Computed values

ωB97M-V/SMD//B3LYP-D4 predicts that the second transition state in the aqueous cleavage of the Zn-O bond of Zn(OH)(H2O)2-OIn(OH)2(H2O) (a cluster model of an oxide of In, Ga, Zn or Sn, such as IGZO or ITO) by HCl (3 further explicit waters, etchant at 1 mol/L, its parts already together, a path on which the metal first binds the new group; at this point: Zn-O forms and Zn-O breaks) has a Wiberg index of the scissile Zn–O bond to the leaving group of 0.05, an IAO charge on the central Zn atom of 1.52 e, an IAO-derived partial atomic charge on the O being displaced of -0.95 e and a Wiberg index of the developing Zn···O bond of 0.11.